Computed values

Calculations on In2AlNSb2 (I-4m2) with r²SCAN yield a density of states within about 0.2 eV of the Fermi level of 0.184 states/eV per atom.
With HSE, we obtain for Sc2AgGa (Fm-3m) (remark: doubtful: the average over energy may be far from the value at the Fermi level itself, and can even change the other way) a density of states within about 0.2 eV of the Fermi level of 0.433 states/eV per atom.
Calculations on Lu4S (R-3m) (on the lattice of Sc4S) with r²SCAN yield a density of states within about 0.2 eV of the Fermi level of 0.927 states/eV per atom.
With OFR2, we obtain for Ti2Co3Al (Cmmm) a density of states within about 0.2 eV of the Fermi level of 0.384 states/eV per atom, a spin polarisation near the Fermi level of 92.97 % and a largest spin moment on one atom of 0.923 μB.
With optB88-vdW, we obtain for L10 AuCu a density of states within about 0.2 eV of the Fermi level of 0.298 states/eV per atom.
Calculations on ReB3 (R-3m) with WC yield a density of states within about 0.2 eV of the Fermi level of 0.344 states/eV per atom.
With SG4, we obtain for Sr2Ir3Cu (R-3m) a density of states within about 0.2 eV of the Fermi level of 1.022 states/eV per atom.
With LAK, we obtain for CoAuSn (I4/mmm) a density of states within about 0.2 eV of the Fermi level of 0.595 states/eV per atom.
With optB88-vdW, we obtain for Zn2LaInSi (I4mm) (on the lattice of Mg2LaInSi) a density of states within about 0.2 eV of the Fermi level of 0.634 states/eV per atom.
With MS-PBEl, we obtain for CaLa2Zn (P4/mmm) (-0.8% biaxial strain in the (100) plane) a density of states within about 0.2 eV of the Fermi level of 1.056 states/eV per atom, a mean Fermi velocity of 2.469 10⁵ m/s, an energy relative to the unstrained cell of 0.917 meV/atom and a mean in-plane stress, positive in tension of -0.446 GPa.
With r²SCAN-L, we obtain for Ni2Au (Fd-3m) a density of states within about 0.2 eV of the Fermi level of 0.994 states/eV per atom.
Calculations on Mg2NiAg (Fm-3m) (on the lattice of Mg2PtAg) with r²SCAN yield a density of states within about 0.2 eV of the Fermi level of 0.435 states/eV per atom, a mean Fermi velocity of 7.929 10⁵ m/s and a largest spin moment on one atom of 0.000 μB.
With GGA-PBEsol, we obtain for V5Pb (Cmmm) a density of states within about 0.2 eV of the Fermi level of 0.918 states/eV per atom.
Calculations on Ba2Zn4AlGaGe2 (Amm2) with AM05 yield a density of states within about 0.2 eV of the Fermi level of 0.360 states/eV per atom.
Calculations on NbNi2In (Fm-3m) with AM05 yield a density of states within about 0.2 eV of the Fermi level of 0.656 states/eV per atom and a mean Fermi velocity of 3.124 10⁵ m/s.
With GAM, we obtain for Rh3Ir (Pm-3m) a density of states within about 0.2 eV of the Fermi level of 1.476 states/eV per atom and a mean Fermi velocity of 4.428 10⁵ m/s.